Computed values

* trigonal Cr₂Nb₂C₃Si in P3m1, -0.5% biaxial strain in the (0001) plane: DFT (LDA) N(E) within ~0.4 eV of EF 0.735 states/eV per atom, spin polarization P close to the Fermi level 13.97 %, maximum local spin moment 1.059 μ_B, strain energy 0.708 meV atom⁻¹, average of the two in-plane principal stresses (tension taken as positive) -1.925 GPa
* orthorhombic SrInGe in Pnma, +3% uniaxial strain along [100], other dimensions held: DFT-PBE N(E) within ~0.4 eV of EF 0.366 states/eV per atom, strain energy 5.239 meV atom⁻¹, uniaxial stress σ (positive in tension) 1.865 GPa